Simulation summary

* Ru₂IrO₅ (space group #31): r2SCAN volume 11 Å³ per atom
* B₁₃O₆S₉ (space group #143): r2SCAN+rVV10 volume 13 Å³ per atom
* Ta₂O₃ (space group #83): r2SCAN volume 12 Å³ per atom
* Mg4SnO5 (space group R-3m): r2SCAN+rVV10 volume 11 Å³ per atom